Calculated properties

SiH3N(CH3)2(ads) → N(CH3)2(ads) + SiH3(ads) on Si-terminated TiSi2(111) (C54 phase) precovered with 8.8×10¹⁴ Br atoms/cm², slab area 1.36 × 10⁻¹⁴ cm² per cell by r²SCAN+rVV10//rev-vdW-DF2 (remark: the same calculation in rev-vdW-DF2 missed its lab check on clean surfaces' barriers; the layer has a lower arrangement that the search missed; the surface itself rearranges; the layer rearranges into a higher form than its reference, and a lower one may exist; the search may have missed a lower arrangement of the layer; may include a further rebuilding of the surface; the layer is metastable; only an estimate, as no saddle converged; it binds differently on the clean surface; the clean surface's value is doubtful) -> transition-state destabilization relative to the clean surface, both energies referenced to the gas (positive = less stable) 2.36 eV
a-In-Ga-O (cation ratio In:Ga = 1:5), Ga atom (bonded to 5 O at 1.86 to 2.17 Å), defect-free, melt-quenched sample 4 by HSE06 on r²SCAN geometries (remark: such values missed their lab check; a learned potential made the glass) -> ⁷¹Ga QCC (C_Q) 35.4 MHz
amorphous multicomponent oxide with In, Ga and Zn cations in a mole ratio of 3:2:1, O atom (bonded to 3 In and 1 Ga; 3.56 Å from the defect) at an O vacancy (charge 0; the missing O was bonded to 1 In, 1 Ga and 1 Zn; nearest metals Zn at 2.1 Å, In at 2.3 Å, Ga at 2.5 Å, Ga at 2.6 Å and Zn at 3.2 Å) by r2SCAN (remark: not checked against measurements; a learned potential made the glass; with the core hole its sign may differ) -> initial-state chemical shift of the O 1s binding energy from its mean in the defect-free film 0.37 eV, initial-state O 1s core-level binding energy shift relative to the same atom in the defect-free structure 0.04 eV
cleavage of the Si–O bond of Si(OH)2F-OH by H3PO4 in the presence of H3O⁺ in water, 3 more waters included explicitly, 1 mol dm⁻³ etchant with its components already associated, proceeds associatively by PBE0-D3(BJ)/SMD//B3LYP-D4 (remark: this method missed its lab check) -> Gibbs energy ΔG of the Si–O bond-breaking transition state TS3 at 25 °C referenced to infinitely separated reactants 46.0 kJ/mol, ΔGPC relative to isolated reactants (T = 25 °C) 15.7 kJ/mol
regular O atom near the interface of SiO2 on 4H-SiC(1-100), 2.0 Å into the amorphous SiO2 from interface 1, total charge +1, reaction: among the atoms of H in a bond of the channel, a step that breaks C-H and forms O-H by r²SCAN + transition-state theory with a kT/h prefactor (remark: one path at one site in one model; a more direct path may be much lower; not checked against measurements) -> log10(kf/s⁻¹) with zero-point energy correction at 125 °C -7.1, log10(kf/s⁻¹) with zero-point energy correction at 400 °C 1.3
amorphous In-Ga-Zn oxide (In:Ga:Zn = 2:1:3), O atom (neighbours Ga at 1.88 Å (which has 4 O), Zn at 2.00 Å (4 O), In at 2.14 Å (5 O), In at 2.38 Å (6 O)), defect-free, quenched sample 7, 1 eV broadening, energy scale calibrated to ZnO's measured peak by r²SCAN with a full core hole (remark: not checked against measurements; a learned potential made the glass) -> O K-edge absorption cross section at the 1st of 2 peaks 0.88 Mb, O K-edge XANES peak height (absolute cross section, 2nd of 2 peaks) 1.20 Mb
monoclinic ZrO2, substitutional lanthanum on the zirconium site paired with hydrogen at an interstitial site, charge +1, spin 1/2, about C1 symmetry, nucleus: O with 1 O at 2.10 Å and 4 Zr at 2.22 to 2.45 Å, 2.1 Å from the atom with the most spin by HSE06 (remark: a lower, rearranged state exists) -> smallest-magnitude principal value of the ¹⁷O hyperfine tensor -0.21 MHz, intermediate-magnitude principal value of the ¹⁷O hyperfine tensor -1.14 MHz, ¹⁷O principal hyperfine coupling constant (largest in magnitude) -220 MHz, core contribution to the ¹⁷O Fermi contact term 62.9 MHz
α-cristobalite SiO2(101) slab bearing 4.9 single silanols (≡Si-OH) per square nanometer of surface, band of the O-H stretch of hydrogen-bonded OH bonded to Si (the lower in wavenumber of 2 such; one mode per cell) at the reacting site after the step O-Ru(EtCp)* + N2H4 → O-Ru(NHNH2)* + EtCpH (earlier: Ru(EtCp)(dmpd) binds at O-H and loses dmpd as Hdmpd; dmpd = 2,4-dimethylpentadienyl), computational cell 1.6 nm² in area by PBEsol (remark: not checked against measurements; the product may have lower forms) -> per-cell infrared absorption intensity for light polarized normal to the surface 600 km/mol